{"formula": "Ga₂Se₅", "sg": "C2/m", "xc": "MACE-MPA-0+D3(BJ) (machine-learned potential)", "Hill shear modulus [GPa]": 10.97, "E_VRH [GPa]": 28.18, "Poisson's ratio (Voigt–Reuss–Hill average)": 0.285}
{"formula": "Cu₄FeS₄", "sg": "I-42m", "xc": "r2SCAN", "wavenumber of the lowest-lying optical phonon at the Brillouin zone centre (negative if imaginary) [1/cm]": 83.65}
{"formula": "AgBTi", "sg": "Cmcm", "case": "biaxial ε∥ = +2.4%, (100) plane", "xc": "BLYP", "density of states within about 0.2 eV of the Fermi energy [states/eV per atom]": 0.484}
{"formula": "CaO₄Zn₃", "sg": "R-3m", "xc": "PBEsol", "conduction-band effective mass [m_0]": 0.24}